DFT results

crystal, space group, method, modulus of rigidity (G) [GPa], elastic modulus [GPa], transverse contraction ratio, density ρ [g/cm3], modulus of hydrostatic compression [GPa], universal anisotropy index A^U
RuMn2Nb3, "P4/mmm, no. 123", r2SCAN meta-GGA, 94.8, 251, 0.32, 9.20, 239, 0.35